hexagonal Al3AuSc2 (space group P63/mmc) was studied in PET-OMAD-S (machine-learned potential) (remark: without LO-TO splitting), where its highest optical phonon frequency at Γ equals 442 cm^-1.
hexagonal GaIrSc (space group P-62m) was studied in GGA-PBEsol (remark: without LO-TO splitting), where its highest optical phonon frequency at Γ equals 259 cm^-1.
Within SevenNet-0 (machine-learned potential), tetragonal Al5GaFe4 (space group P4/mmm) (remark: doubtful: it relaxed to a cell whose proportions differ from the given one's by over 8%; without LO-TO splitting) is found to have a highest optical phonon frequency at Γ of 281 cm^-1.
monoclinic Ca4Sr3Ba2 (space group C2/m) was studied in GGA-PBEsol (remark: without LO-TO splitting), where its highest optical phonon frequency at Γ equals 131 cm^-1.
Within MACE-MPA-0 (machine-learned potential), tetragonal AlGa2LaMg (space group I-4m2) (remark: without LO-TO splitting) is found to have a highest optical phonon frequency at Γ of 258 cm^-1.
orthorhombic Ni3La3Ge2 (space group Cmcm) was studied in GGA-PBEsol (remark: without LO-TO splitting), where its highest optical phonon frequency at Γ equals 242 cm^-1.
tetragonal Al5CoRu4 (space group P4/mmm) was studied in GGA-PBEsol (remark: without LO-TO splitting), where its highest optical phonon frequency at Γ equals 386 cm^-1.
tetragonal Pd2CaSiP (space group I4mm) was studied in PET-OMAD-S (machine-learned potential) (remark: without LO-TO splitting), where its highest optical phonon frequency at Γ equals 433 cm^-1.
CaSn2Te3 (space group Immm) was studied in GGA-PBEsol (remark: without LO-TO splitting), where its highest optical phonon frequency at Γ equals 173 cm^-1.
Within GGA-PBEsol, trigonal NiCo2VSi5 (space group P3m1) (remark: without LO-TO splitting) is found to have a highest optical phonon frequency at Γ of 391 cm^-1.
Within MACE-MPA-0 (machine-learned potential), monoclinic Bi2Ge2O7 (space group C2/m) (remark: without LO-TO splitting) is found to have a highest optical phonon frequency at Γ of 833 cm^-1.
Within PET-OMAD-S (machine-learned potential), tetragonal Sn2Al2Ba (space group P4/nmm) (remark: without LO-TO splitting) is found to have a highest optical phonon frequency at Γ of 270 cm^-1.
Within GGA-PBEsol, Mg4GaSn (space group P4/mmm) (remark: without LO-TO splitting) is found to have a highest optical phonon frequency at Γ of 242 cm^-1.
orthorhombic SnLi2K2Te4 (space group Fmm2) was studied in GGA-PBEsol (remark: without LO-TO splitting), where its highest optical phonon frequency at Γ equals 379 cm^-1.
Ti2MoGe2Si4 (space group C222) was studied in GGA-PBEsol (remark: without LO-TO splitting), where its highest optical phonon frequency at Γ equals 406 cm^-1.
Pd3AgTe (space group P21/m) was studied in GGA-PBEsol (remark: without LO-TO splitting), where its highest optical phonon frequency at Γ equals 183 cm^-1.
Sc3Sb2Te (space group C2/m) was studied in PET-MAD-S 1.6 (machine-learned potential) (remark: without LO-TO splitting), where its highest optical phonon frequency at Γ equals 201 cm^-1.
Within GGA-PBEsol, orthorhombic AgIrMoW (space group Pmma) (remark: without LO-TO splitting) is found to have a highest optical phonon frequency at Γ of 237 cm^-1.
Within MACE-MPA-0 (machine-learned potential), rhombohedral Pb4S2SeTe (space group R-3m) (remark: without LO-TO splitting) is found to have a highest optical phonon frequency at Γ of 253 cm^-1.
InAl4PSb4 (space group I-4) was studied in GGA-PBEsol (remark: without LO-TO splitting), where its highest optical phonon frequency at Γ equals 386 cm^-1.
Within PET-MAD-S 1.6 (machine-learned potential), tetragonal Ga3Rh2Ru (space group P4/mmm) (remark: without LO-TO splitting) is found to have a highest optical phonon frequency at Γ of 251 cm^-1.
Within GGA-PBEsol, trigonal Pd6La2B (space group P-3m1) (remark: without LO-TO splitting) is found to have a highest optical phonon frequency at Γ of 525 cm^-1.
Within GGA-PBEsol, Ni3InAl2 (space group P4/mmm) (remark: without LO-TO splitting) is found to have a highest optical phonon frequency at Γ of 352 cm^-1.
Within PET-OMAD-S (machine-learned potential), Y2Sc2AlN5 (space group C2/m) (remark: without LO-TO splitting) is found to have a highest optical phonon frequency at Γ of 622 cm^-1.
tetragonal CrCuSrAs2 (space group I-4m2) was studied in MACE-MPA-0 (machine-learned potential) (remark: without LO-TO splitting), where its highest optical phonon frequency at Γ equals 220 cm^-1.
Within SevenNet-l3i5 (machine-learned potential), Nb2Ti3C5 (space group C2/m) (remark: without LO-TO splitting) is found to have a highest optical phonon frequency at Γ of 689 cm^-1.
Within GGA-PBEsol, monoclinic IrYO4 (space group P21/c) (remark: without LO-TO splitting) is found to have a highest optical phonon frequency at Γ of 710 cm^-1.
orthorhombic AgRu5Sc6 (space group Immm) was studied in SevenNet-0 (machine-learned potential) (remark: without LO-TO splitting), where its highest optical phonon frequency at Γ equals 247 cm^-1.
PdAgZn2 (space group Fm-3m) was studied in GGA-PBEsol (remark: without LO-TO splitting), where its highest optical phonon frequency at Γ equals 180 cm^-1.
InGaB2As4 (space group P1) was studied in SevenNet-0 (machine-learned potential) (remark: without LO-TO splitting), where its highest optical phonon frequency at Γ equals 604 cm^-1.
Within SevenNet-l3i5 (machine-learned potential), TlPtAsO6 (space group P312) (remark: without LO-TO splitting) is found to have a highest optical phonon frequency at Γ of 667 cm^-1.
Within MACE-MPA-0+D3(BJ) (machine-learned potential), monoclinic MoWSnS6 (space group Cm) (remark: without LO-TO splitting) is found to have a highest optical phonon frequency at Γ of 408 cm^-1.